With TASK, we obtain for the Si dangling bond with one O and two C back-bonds close to the interface between a SiO2 overlayer and 3C-SiC(001) (0.8 Å into the 3C-SiC from interface 2) (remark: one site in one model; the same calculation in HSE06 failed its lab check) a Hubbard U of the defect level, U_eff, with q = 0 as the middle charge state of 1.08 eV.